DFT results

[GGA-PBEsol] orthorhombic Ti3Ta3Si4 (space group Amm2, No. 38): bulk elastic modulus = 189 GPa
[GGA-PBEsol] CaLiIn5 (space group P4/mmm): bulk elastic modulus = 40 GPa
[GGA-PBEsol] hexagonal YCu2Al3 (space group P6/mmm, No. 191): bulk elastic modulus = 107 GPa
[PET-OMAD-S (machine-learned potential)] tetragonal HfTi2Al4 (space group I4/mmm, No. 139): bulk elastic modulus = 103 GPa
[HSE] tetragonal TaRuRh2 (space group P4/mmm, No. 123): bulk elastic modulus = 302 GPa
[MACE-MPA-0+D3(BJ) (machine-learned potential)] LaBiO4 (space group C2/c): bulk elastic modulus = 115 GPa
[PET-OMAD-S (machine-learned potential)] monoclinic ScAsSe3 (space group P2_1/m, No. 11): bulk elastic modulus = 37 GPa
[HISS+SOC] tetragonal Rb3AuI2 (space group I4/mmm, No. 139): bulk elastic modulus = 10 GPa